compound & system & theory & remark & result \\
\hline
a-Al$_{2}$O$_{3}$ with F coverage of 7.2 nm⁻² & surface Al atom (bonded to 2 F and O, and to 2 F of the adsorbate; level with the adsorbate-free surface's top heavy atom) beside reacted MoF6 (turned into F6MoO (with O from the slab, on Al)), coverage = 0.90/nm2 & HSE06 ΔSCF on r²SCAN+rVV10 geometries & its lab check passed, but had no case like this; one small patch, and a learned potential made the glass; the surface is metastable, as it has a lower form; its calibration, in a metal, may not carry over; other products may be lower & core-level Al 2p3/2 binding energy (from the vacuum level of the adsorbate-free surface, calibrated to one measured line) 81.84 eV \\
bare RuAl(110) & surface Al atom (bonded to 6 Ru and 3 Al, and to Cl of the adsorbate; level with the adsorbate-free surface's top heavy atom; one of 2 alike) beside reacted Cl2 (split into 2 × Cl (on Al and Ru)), coverage 1.00 per nm² & r²SCAN ΔSCF on r²SCAN+rVV10 geometries & its lab check passed, but had no case like this; its calibration, in a metal, may not carry over; other products may be lower & core-level Al 2p3/2 binding energy (from the Fermi level, calibrated to one measured line) 72.32 eV \\